Formula	Symmetry	System	Theory	Remark	Nearest-neighbour distance d_NN of Mo (neighbour: P), charge 0 [Å]	Displacement of Mo from the lattice site in charge state 0 [Å]
tetragonal ordered In₀.₅Al₀.₅P	P4̄m2	Mo_Al	r2SCAN meta-GGA	this charge state isn't settled	2.38	0.00